Calculated properties

| Compound | Case | Method | Remark | ν̃_harm [1/cm] |
|---|---|---|---|---|
| a-SiO2 terminated by OH at an areal density of 4.1 nm⁻² | band of the O-H stretch of hydrogen-bonded OH bonded to Si (the 2nd highest in wavenumber of 3 such; one mode per cell) at the reacting site before the step O-H* + (O)2Hf(NEtMe)2* → (O)3Hf(NEtMe)* + HNEtMe (earlier: Hf(NEtMe)4 binds at O-H and loses NEtMe as HNEtMe, then the grafted group loses NEtMe as HNEtMe to another O-H), supercell cross-section 1.5 nm² | DFT (PBEsol) | such values missed their lab check in r2SCAN+rVV10; one small patch, and a learned potential made the glass | 3346 |